Computed values

- K$_{4}$Mn$_{2}$O$_{7}$ (No. 12): r²SCAN+U shifted to the HSE06 gap refractive index extrapolated to infinite wavelength 1.81, ε$_{inf}$ 3.28, index of refraction at 589 nm 1.87, zero-frequency electronic birefringence Δn(0) 0.152, birefringence at a wavelength of 589 nm 0.169, Abbe number 17
- NaAlSiS$_{4}$ (No. 63): r²SCAN shifted to the HSE06 gap refractive index extrapolated to infinite wavelength 2.06, ε$_{inf}$ 4.23, index of refraction at 589 nm 2.11, zero-frequency electronic birefringence Δn(0) 0.099, birefringence at a wavelength of 589 nm 0.107, Abbe number 26
- Sr$_{7}$ZrSi$_{6}$O$_{21}$ (No. 148): r²SCAN shifted to the HSE06 gap refractive index extrapolated to infinite wavelength 1.67, ε$_{inf}$ 2.80, index of refraction at 589 nm 1.69, zero-frequency electronic birefringence Δn(0) 0.001, birefringence at a wavelength of 589 nm 0.000, Abbe number 59
- Ba$_{6}$Sn$_{7}$S$_{20}$ (No. 15): r²SCAN+rVV10 shifted to the HSE06 gap refractive index extrapolated to infinite wavelength 2.35, ε$_{inf}$ 5.53, index of refraction at 589 nm 2.50, zero-frequency electronic birefringence Δn(0) 0.052, birefringence at a wavelength of 589 nm 0.073, direct-transition absorption onset at α = 1 × 10⁴ cm⁻¹ 2.64 eV